Calculated properties

slab model of the monoclinic ZrO2 (100) surface (P21/c, free-standing, 6 cation layers), H2O coverage of 1 per 28 Å² on each side / HSE06 on r²SCAN+rVV10 geometries (remark: not checked against measurements; sensitive to the arrangement of H; the k-mesh can miss a band edge) / ionization energy averaged over both surfaces: 7.71 eV / χ (mean of both faces): 2.35 eV / calculated energy band gap (counting any surface states): 5.4 eV
slab model of the monoclinic Hf0.5Zr0.5O2 (100) surface (P21/c, free-standing, 6 cation layers), interleaved Hf and Zr planes, top and bottom surfaces each with 2 HF adsorbed per 27 Å² cell / r²SCAN+rVV10 (remark: the same calculation in HSE06 missed its lab check; sensitive to the arrangement of H; the k-mesh can miss a band edge) / depth of the bulk valence band maximum below the average of the two surface vacuum levels: 7.94 eV
freestanding (111)-oriented nonpolar Pbcn HfO2 thin film with a thickness of 5 cation layers, hkl for a 4.9 × 5.7 × 5.2 Å cell, ε_biax = -3%, bare / one-shot HSE06 on r²SCAN+rVV10 orbitals and geometries (remark: not checked against measurements; the film left that phase as it relaxed, and what it became depends on the search; the k-mesh can miss a band edge) / ionization energy averaged over both surfaces: 8.11 eV / χ (mean of both faces): 1.97 eV / calculated energy band gap (counting any surface states): 6.1 eV